| crystal | symmetry | system | theory | remark | result |
|---|---|---|---|---|---|
| β-Si3N4 (0001) surface without adsorbates | - | O atom (bonded to C, and to Si of the surface; accepting an H bond from O) of intact adsorbed acetylacetone (enol), coverage 0.67 per nm² | r2SCAN+rVV10 | the surface is metastable, as it has a lower form; at best metastable, as a reacted form is lower | bond length O-C 1.52 Å; bond length O-Si (to the surface) 1.70 Å; hydrogen-bond length from H to its acceptor (accepted from O) 1.50 Å; height above the adsorbate-free surface's top heavy atom 1.2 Å |
| the reaction Ru(Me-amd)2(CO)2(g) + 6 Al(CH3)3(g) → RuAl6(s) + 2 CH3CHNCH3(g) + CH2NH(g) + HCN(g) + 2 CO(g) + 18 CH3(g) | - | Me-amd: N,N'-dimethylacetamidinate | optB88-vdW//rev-vdW-DF2 | this method missed its lab check, putting depositions too far uphill | electronic reaction energy 34.98 eV; reaction free energy with each gas at 1 bar (200 °C) 22.02 eV; reaction free energy with each gas at 1 bar (300 °C) 19.72 eV; reaction free energy with each gas at 1 bar (400 °C) 17.45 eV |
| Zn-V co-doped wurtzite AlN with 8.33% Zn and 4.17% V on the cation sites | - | stress-free, one quasi-random Al42Zn4V2N48 cell, single domain | hybrid DFT (HSE06) | the same calculation in r2SCAN+rVV10 missed its lab check | piezoelectric constant d33 5.3 pm/V; piezoelectric constant d31 -2.2 pm/V; piezoelectric constant d15 -2.5 pm/V; piezoelectric constant d33,f of a clamped film (along c) 3.93 pm/V |
| amorphous SiO2 with a methylated surface, used as a model of SiOCH, having 2.8 Si-CH3 and 1.4 OH per square nanometer | - | reaction C4H12NSi* + H2O → C4H13NOSi + H* at a full inhibitor layer of bis(dimethylamino)dimethylsilane (bound by SiMe2(NMe2)2 + H* → SiC4H12N* + C2H7N; 0.7 per nm²), 1.45 nm² cell, gas at 10 Pa | transition-state theory on optB88-vdW//r2SCAN+rVV10 | r2SCAN+rVV10 missed its lab check on layers' densities and losses; one patch of a glass that a learned potential made; the slab may have a lower form | Arrhenius activation energy of the reaction from the adsorbed state (250 °C) 1.53 eV; log10 of the rate constant of the reaction from the adsorbed state in s⁻¹ (250 °C) -5.0; log10 of the reverse rate constant in s⁻¹ (250 °C) -2.3; Arrhenius activation energy of desorption of the gaseous product (250 °C) 0.88 eV; log10 of the rate constant of desorption of the gaseous product in s⁻¹ (250 °C) 9.7; log10 of the reaction probability per collision (250 °C) -17.4 |
| gaseous Nb(O)H2 | - | name: dihydridooxoniobium | ωB97X-D3(BJ) | - | Nb-O distance 1.670 Å; Nb-H distance (center to ligand) 1.784 Å; H-Nb-H angle 112 degrees; H-Nb-O angle 106 degrees |
| gas-phase DEA reaction WO2Br2 + e⁻ → WOBr2 + O⁻ | - | - | CCSD(T)//ωB97X-D3(BJ) | not checked against measurements; some of this molecule's thresholds have a large triples correction; a ground state's spin is unsure | thermochemical threshold energy at 0 K 5.67 eV |
| dissociation of SiOC(CH3)(CHC(CH3)(O))* into acac* and Si* on Ru(10-15) | - | acac: acetylacetonate | r2SCAN+rVV10//rev-vdW-DF2 | the same calculation in rev-vdW-DF2 missed its lab check | activation barrier from the adsorbed reactant 0.66 eV |
| OH-terminated amorphous HfO2 (6.7 OH nm⁻²) | - | reaction [C6H6N]* + HfCp2Cl2 → Cl* + [C6H6N]Hf(C5H5)2Cl (HfCp2Cl2 = dichlorobis(cyclopentadienyl)hafnium) at a full inhibitor layer of aniline (bound by aniline + OH* → C6H6N* + H2O; 4.2 per nm²), less one molecule per cell,, 1.19 nm² cell, gas at 10 Pa | transition-state theory on HSE06-D3(BJ)//r2SCAN+rVV10 | not checked against measurements; one patch of a glass that a learned potential made; with estimated vibrations | Arrhenius activation energy of desorption of the gaseous product (250 °C) 1.39 eV; log10 of the rate constant of desorption of the gaseous product in s⁻¹ (250 °C) 4.5 |
| Zn(C2H5)2/Ni(111) | - | - | rev-vdW-DF2 | this method missed its lab check on binding energies; some starts fell apart, so it may be short-lived | harmonic free energy of adsorption at 10 Pa (200 °C) 0.07 eV; harmonic free energy of adsorption at 10 Pa (300 °C) 0.33 eV; harmonic free energy of adsorption at 10 Pa (400 °C) 0.58 eV |
| Cd-doped InAs (F-43m, 5.6×10²⁰ cm⁻³, 3.12% of In sites substituted) | - | periodic array of neutral dopants, at the undoped r2SCAN+rVV10 lattice, no spin-orbit coupling | DFT (r2SCAN) | not checked against measurements | shift of the valence band edge on doping (aligned at the host's cores) 0.067 eV; spectral weight kept by the valence band edge 98 %; share of the valence band edge on Cd 1.9 %; shift of the conduction band edge on doping (aligned at the host's cores) 0.068 eV; spectral weight kept by the conduction band edge 99 %; share of the conduction band edge on Cd 1.1 % |
| amorphous In-Ga-Zn oxide (In:Ga:Zn = 5:1:3) | - | O atom (bonded to 1 In, 1 Ga and 2 Zn; 2.56 Å from the defect) at an O vacancy (charge 0; the missing O was bonded to 3 In and 1 Ga; nearest metals In at 2.0 Å, In at 2.1 Å, In at 2.3 Å, Ga at 2.6 Å and In at 3.5 Å) | DFT (r2SCAN) | not checked against measurements; a learned potential made the glass; it may ionize in a larger cell; with the core hole its sign may differ | initial-state O 1s binding-energy shift (relative to its element's mean in the defect-free film) 0.19 eV; initial-state O 1s binding-energy shift (relative to the same atom without the defect) 0.28 eV |
| Ru(0001)/a-Al2O3/Ru(0001) stack | - | interface 2 | LAK | one small model of the interface; the same calculation in HSE06 failed its lab check on electron barriers | hole barrier from the Fermi level to the oxide's VBM 2.85 eV |
| CsCl-type RuAl(110) under a thin melt-quenched TaN layer | - | layer of 44 atoms per nm², mean of 2 samples, 101 Å² surface cell | PBEsol + Boltzmann transport | the same calculation in r2SCAN missed its lab check on pure metals; a learned potential made the layer | diffuseness 1 - p of electron scattering (share of drift momentum lost, 0 if specular) 0.666; added resistivity times thickness per surface of a thick film (averaged over current directions) 7.24 μΩ cm nm; added resistivity times thickness per surface of a thick film (current along [001]) 3.35 μΩ cm nm; added resistivity times thickness per surface of a thick film (current along [1-10]) 11.13 μΩ cm nm |
| cubic perovskite O3SrTi | - | Cr interstitial defect (Cr_i) | r2SCAN with HSE06 band edges | a lower state may be missing; a charge may not be stable | zero phonon line (hole capture at charge +3) 1.74 eV; relaxation energy (hole capture at charge +3) 0.64 eV; mean phonon energy (hole capture at charge +3) 58 meV; classical barrier to nonradiative capture (hole capture at charge +3) 0.48 eV; emission width at 300 K (hole capture at charge +3) 0.50 eV |
| BI3/Cu(111) | - | - | optB88-vdW//rev-vdW-DF2 | the same calculation in rev-vdW-DF2 missed its lab check; some starts fell apart, so it may be short-lived | adsorption energy (negative if bound) -1.84 eV; formation energy (against HI(g), BH3(g) and H2(g)) -3.53 eV |
| Fe substitutional at the W site of freestanding single-layer 2H-WS2 | - | - | hybrid DFT (HSE06) | a charge is only barely stable | most stable charge with Fermi level in mid gap 0.00 e; highest stable charge 1 e; lowest stable charge -1 e |
| CH2CHCH adsorbed on Co/Si-terminated CoSi2(110) | - | - | rev-vdW-DF2 | this method missed its lab check | formation energy (against CH4(g) and H2(g)) 2.23 eV |
| otherwise bare Ge(001)-2×1 with a single-atomic-layer Si termination | - | reaction H* + H* → H2(g) (recombinative desorption) at neighbouring atoms of two dimers in one row (Si-H and Si-H), 2.56 nm² cell | HSE06-D3(BJ)//r2SCAN+rVV10 | r2SCAN+rVV10 missed its lab check on barriers; a bare dimer is flat rather than buckled in some state; a state with two lone dangling bonds may have a lower, spin-polarized form | activation barrier 2.25 eV; reverse barrier (from the adsorbed products) 0.23 eV |
| a-InGaZnO4 | - | In atom (bonded to 6 O; 3.70 Å from the defect) at an O vacancy holding one H (charge +1; as H on metal; the missing O was bonded to 1 In, 1 Ga and 2 Zn; nearest metals Ga at 1.9 Å, In at 2.3 Å, Zn at 2.6 Å, Zn at 3.1 Å and In at 3.6 Å) | LAK on r2SCAN geometries | such values missed their lab check, which had only other elements; a learned potential made the glass; includes a lasting rearrangement of the glass | quadrupole coupling C_Q of ¹¹⁵In -142 MHz |
| Zr | P63/mmc | dissolved Ag | DFT (r2SCAN) | this method missed its lab check on differences between solutes | equilibrium activation energy of diffusion by vacancies, from its most stable site 3.05 eV |
| Hf(NMe2)4 adsorbed on Ge(100)-(2×1), with one H on each dimer atom | - | coverage 0.78 per nm², intact | RPBE-D3//r2SCAN+rVV10 | not checked against measurements | adsorption energy (negative if bound) -0.65 eV |
| Ir(111) with a quarter monolayer of O adsorbed at fcc hollows in a (2×2) pattern | - | C atom (bonded to N and 2 C; C-N 1.35 Å, C-C 1.39 to 1.41 Å) of intact adsorbed benzotriazole, coverage 0.98 per nm² | r2SCAN+rVV10 | - | height above the adsorbate-free surface's top heavy atom 3.0 Å |
| electron ionization of gaseous Si(SH)4 with neutral loss of Si(SH)3 to leave SH⁺ and 2 free electrons | - | - | PBE0-D3(BJ)//ωB97X-D3(BJ) | not checked against measurements | thermochemical threshold energy at 0 K 13.95 eV |
| (101) surface of anatase TiO2, initially clean, following adsorption of 3.4 HF nm⁻² | - | 1.16 nm² cell | r2SCAN+rVV10 | a rebuilt layer, which a real surface needn't reach; from a provisional projection | mean F-Ti ICOHP (added F bonded to 1 Ti) -5.87 eV; mean F-Ti bond order ICOBI (added F bonded to 1 Ti) 0.86 |
| the aqueous cleavage of the Si-O bond of SiF3-OSi(OH)3 (a cluster model of SiO2) by water (helped by H2SO4) | - | 3 further explicit waters, etchant at 1 mol/L, its parts already together, associative path | r2SCAN-D4/SMD//B3LYP-D4 | this method missed its lab check; the change with temperature is unreliable | log10 of the Eyring rate per bond in s⁻¹ (80 °C, 1 mol/L of preassociated etchant) 4.6; log10 of the Eyring rate per bond in s⁻¹ (160 °C, 1 mol/L of preassociated etchant) 4.2 |
| gas-phase dissociative electron attachment e⁻ + GeEtCl2 → GeCl2 + C2H5⁻ | - | - | r2SCAN-D4//ωB97X-D3(BJ) | not checked against measurements | thermochemical threshold energy at 0 K 1.56 eV |
| otherwise hydrogen-terminated Si(001) 2x1 surface with non-rebonded SB-type steps | - | reaction PH2* + H* → PH* + H2(g) (elimination from an adsorbed fragment; the group's H leaves with the other site's H, and its P atom bonds to that site) at two neighbouring atoms of a step's edge (Si-PH2 and Si-H), 4.73 nm² cell | r2SCAN+rVV10 | - | zero-point correction to the activation barrier -0.11 eV; zero-point correction to the reaction energy (to the separated products) -0.15 eV |
| H2O + Si(OH)2(CH2SiH3)2 reaction yielding SiH3(CH3) + Si(OH)3(CH2SiH3) in water | - | undissociated molecules at 1 mol/L in pure water, no explicit solvent | PBE0-D3(BJ)/SMD//B3LYP-D4 | checked against only a few measurements | Gibbs energy of reaction at 25 °C -90.9 kJ/mol |
| tetragonal Al3Ru2 | I4/mmm, tetragonal | randomly distributed substitutional Ru on Al sites, 3.0 per 100 lattice sites, or 5% of the Al sites | r2SCAN on PBEsol geometries | run without spin, though such a defect may be magnetic | rough share of the projected density of states at the Fermi level (on Al) 5 %; rough share of the projected density of states at the Fermi level (on Ru) 95 % |
| the gas-phase reaction Mo(NMe2)4 + HF → MoF(NMe2)3 + HNMe2 | - | - | PBE0-D3(BJ)//ωB97M-V | not checked against measurements; the saddle lies below the separated products; the reactants first form a complex; a lower saddle may have been missed; the barrier from the reactants' complex may be much higher | activation enthalpy at 298 K (one step, from separated reactants) -44.0 kJ/mol |
| hydrogen-free silicon oxycarbide glass with 9 atomic percent carbon (simulated as Si42C10O64) | - | one H2 molecule, at one cell's bottleneck, in a ring of 9 Si and 9 O atoms, centred 2.41 Å from the nearest atom of the undisturbed glass, closest contact H to O 2.11 Å | r2SCAN on r2SCAN+rVV10 geometries | not checked against measurements; the glass is a bond-switching model | barrier to permeation (highest point of the easiest path through the glass, relative to the free gas) 0.19 eV; barrier to diffusion (highest point of the easiest path through the glass, relative to the lowest site) 0.24 eV |
| clean, distorted cubic TaN(100) surface | - | surface Ta atom (bonded to 5 N, and to Cl of the adsorbate; level with the adsorbate-free surface's top heavy atom) beside reacted Cl2 (split into 2 × Cl (on Ta)), coverage 0.65 per nm² | r2SCAN ΔSCF on r2SCAN+rVV10 geometries | its lab check passed, but had no case like this; the thin slab distorts; the surface is metastable, as it has a lower form; the slab is probably too thin, so it may be 0.4 eV off; other products may be lower | core-level Ta 4f7/2 binding-energy shift (relative to the substrate's own line) 0.30 eV; initial-state part of the Ta 4f7/2 shift (relative to the substrate's own line) 0.09 eV; final-state (screening) part of the Ta 4f7/2 shift (relative to the substrate's own line) 0.21 eV |